Calculated properties

Formula; Space group; Theory; B/G; Longitudinal acoustic velocity [km s⁻¹]; Transverse speed of sound [km s⁻¹]; Average speed of sound [km s⁻¹]; Debye characteristic temperature [K]; Minimum lattice thermal conductivity κ_min [W m-1 K-1]
MgFeCrO4; P4122; r2SCAN+U; 2.41; 7.98; 4.13; 4.62; 626; 1.9